{"formula": "SrHg2Ga2", "sg": "I4/mmm", "xc": "PBEsol", "ΔEf [eV atom⁻¹]": -0.39}
{"formula": "BaFe2Sb2", "sg": "I4/mmm", "xc": "PET-OMat-S (machine-learned potential)", "remark": "not the ground state", "ΔEf [eV atom⁻¹]": -0.21}
{"formula": "Al3Ni2", "sg": "Cmmm", "measured": "Al3Ni2 (δ, P-3m1): formation enthalpy = -282.6 kJ/mol", "xc": "RPA@r²SCAN", "remark": "doubtful: it includes the strain energy of another functional's geometry", "ΔEf [eV atom⁻¹]": -0.49}
{"formula": "AgCu6Si", "sg": "P-6m2", "xc": "HSE06", "remark": "doubtful: it includes the strain energy of another functional's geometry", "ΔEf [eV atom⁻¹]": 0.01}
{"formula": "CsNaLi2Sn2S4", "sg": "Cm", "xc": "MACE-MPA-0 (machine-learned potential)", "ΔEf [eV atom⁻¹]": -0.91}
{"formula": "Cr4V3W5", "sg": "Imm2", "xc": "BEEF-vdW", "ΔEf [eV atom⁻¹]": -0.02}
{"formula": "MnTa", "sg": "Pm-3m", "xc": "RPA@PBEsol", "remark": "doubtful: it includes the strain energy of another functional's geometry", "ΔEf [eV atom⁻¹]": -0.29}
{"formula": "ordered AlAs0.8Sb0.2", "sg": "R3m", "xc": "PBEsol", "ΔEf [eV atom⁻¹]": -0.35}